Task: estimate the DFT-r2SCAN result for an In-for-C substitution in 4H-silicon carbide (4H polytype, hexagonal carbon site, q = +1, 2 unpaired spins).
Answer: off-centre shift of indium relative to the lattice site 0.07 angstrom

Task: estimate the DFT-r2SCAN result for an In-for-Sn substitution in rutile stannic oxide (q = -1).
Answer: off-centre shift of indium relative to the lattice site 0.00 angstrom